{"formula": "ordered Sc2Te2.5S0.5", "sg": "P-1, No. 2", "xc": "r²SCAN", "average bond length from Te to its 4 closest atoms [Å]": 2.920}
{"formula": "Sc4Se4TeS", "sg": "C2/m, No. 12", "xc": "r²SCAN", "average bond length from Te to its 4 closest atoms [Å]": 2.829, "average bond length from S to its 4 closest atoms [Å]": 2.670}
{"formula": "CrCu3Te2Se2", "sg": "Cmm2, No. 35", "xc": "r²SCAN", "average bond length from Te to its 4 closest atoms [Å]": 2.562}
{"formula": "La4S4TeSe", "sg": "C2/m", "xc": "r²SCAN", "average bond length from Te to its 4 closest atoms [Å]": 3.204, "average bond length from Se to its 4 closest atoms [Å]": 3.117}
{"formula": "Zn6S3TeSe2", "sg": "C2", "xc": "r²SCAN", "average bond length from Te to its 4 closest atoms [Å]": 2.582, "average bond length from Se to its 4 closest atoms [Å]": 2.443}
{"formula": "Cd3HgZn2TeSe5", "sg": "Cm, No. 8", "xc": "HSE", "average bond length from Te to its 4 closest atoms [Å]": 2.684, "average bond length from Se to its 4 closest atoms [Å]": 2.621}
{"formula": "CdHgZn2Te2Se2", "sg": "Cm, No. 8", "xc": "HSE", "average bond length from Te to its 4 closest atoms [Å]": 2.713, "average bond length from Se to its 4 closest atoms [Å]": 2.615}
{"formula": "Cu2HgGeTe3Se", "sg": "Cm, No. 8", "xc": "r²SCAN", "average bond length from Te to its 4 closest atoms [Å]": 2.651}
{"formula": "BeMgCd2TeSe3", "sg": "Cm, No. 8", "xc": "r²SCAN", "average bond length from Te to its 4 closest atoms [Å]": 2.689, "average bond length from Se to its 4 closest atoms [Å]": 2.555}
{"formula": "ZnMg3SeTe2S", "sg": "Pm, No. 6", "xc": "r²SCAN", "average bond length from Te to its 4 closest atoms [Å]": 2.753, "average bond length from S to its 4 closest atoms [Å]": 2.462}